| Formula | Space group | Method | ΔE_f [eV/atom] |
|---|---|---|---|
| orthorhombic ErIrGe2 | Immm, no. 71 | r2SCAN | -0.86 |
| Ag2BeSiTe4 | I-42m | r2SCANh | -0.18 |
| tetragonal CuCd2GaTe4 | I-42m, no. 121 | HSE06 | -0.49 |
| trigonal InSiS3 | P-31m, no. 162 | r2SCAN+rVV10 | -0.73 |
| cubic Sc3Zn3N | Fd-3m, no. 227 | r2SCAN | -0.92 |
| HoCoSn | Pnma | r2SCAN | -0.51 |
| monoclinic Be2Si2Sb3P | C2, no. 5 | r2SCAN | -0.06 |
| monoclinic Ce5Nb2O12 | C2/m, no. 12 | r2SCAN | -3.50 |
| AgClF | C2/c | HSE06 | -0.76 |
| tetragonal zinc tin antimonide | I-42d, no. 122 | r2SCAN | -0.11 |
| orthorhombic SnGe3O8 | Immm, no. 71 | r2SCANh | -1.80 |
| orthorhombic BiMoO4 | Pna2_1, no. 33 | HSE06 | -1.60 |
| C14 TaCo2 | P63/mmc | r2SCAN | -0.10 |
| antiperovskite Sr3PbO | - | r2SCAN | -1.67 |
| monoclinic TiSeBr | P2_1/m, no. 11 | r2SCAN+D4 | -1.39 |
| rhombohedral Y2Zr2N3 | R-3m, no. 166 | r2SCAN | -1.62 |